Formula; Symmetry; Case; Method; Result
AuIr2Sn4; #166; -; r2SCAN; "quadrupole coupling size (Au) 429 MHz; highest NQR line (Au) 214 MHz"
BaBr6HgNp; #149; -; r2SCAN+rVV10; "field gradient Vzz (Hg) 0.74 ×10²¹ V/m²; field gradient's asymmetry (Hg) 0.00"
HgRh2Se4; #227; Ni_Rh center; HSE06; "transition level above valence band (0/-1) 0.23 eV; transition level below conduction band (0/-1) 0.72 eV"
V4Cr3Ga; P4/mmm; -; r2SCAN with spin–orbit coupling; "magnetic anisotropy constant 0.054 MJ/m³; magnetic anisotropy energy 0.0050 meV per magnetic atom"
cubic BAs(110) with a monoclinic BiSe2(100) overlayer; -; -; r2SCAN+rVV10; interface dipole 0.20 eV
I41md NbP(001) on I4/m Ga2Te5(101); -; -; r2SCAN+rVV10; interface dipole -0.46 eV
AuIn2S; R-3m; -; r2SCAN; "field gradient Vzz (Au) -17.2 ×10²¹ V/m²; field gradient's asymmetry (Au) 0.00; quadrupole coupling size (Au) 227 MHz; highest NQR line (Au) 113 MHz"
cadmium selenate; #31; -; r2SCAN; "rms displacement along one axis at 298 K (Cd) 0.112 Å; rms displacement along one axis at 298 K (Se) 0.093 Å; rms displacement along one axis at 298 K (O) 0.123 Å"
AgAlP2S6; C2; -; r2SCAN+rVV10; "rms displacement at 298 K (P, a) 0.081 Å; rms displacement at 298 K (P, b) 0.082 Å; rms displacement at 298 K (P, c) 0.106 Å; rms displacement at 298 K (S, a) 0.098 Å; rms displacement at 298 K (S, b) 0.098 Å; rms displacement at 298 K (S, c) 0.117 Å"
Al4CrRh5; #123; -; r2SCAN with spin–orbit coupling; "orbital moments (spins along c, Cr) 0.001 μB; orbital moments (spins along a, Cr) 0.014 μB"
Ga2SeTe3Zn; #1; -; r2SCAN+rVV10 and r2SCAN; hole polaron mass 0.41 m_e
palladium(II) fluorosulfate; #147; T = 300 K; r2SCAN+rVV10; "four phonon percent of heat carrying phonons scattering 11; tunnelling percent of conductivity 9"
C12H16I3KMnO15; #1; -; r2SCAN+U+rVV10 shifted to the HSE06 gap; Abbe number 11
Fe5RhIr2; I4/mmm; -; r2SCAN with spin–orbit coupling; "orbital moments (spins along c, Rh) 0.060 μB; orbital moments (spins along c, Ir) 0.132 μB; orbital moments (spins along a, Rh) 0.070 μB; orbital moments (spins along a, Ir) 0.116 μB"
Cr2Pt9Ga; P4/mmm; -; r2SCAN with spin–orbit coupling; "magnetic anisotropy constant -0.99 MJ/m³; magnetic anisotropy energy -0.55 meV per magnetic atom"
Pd9AuAl2; P4/mmm; 197Au Mössbauer spectrum; r2SCAN; "quadrupole splitting (Au) 0.38 mm/s; field gradient Vzz (Au) 3.61 ×10²¹ V/m²; field gradient's asymmetry (Au) 0.00"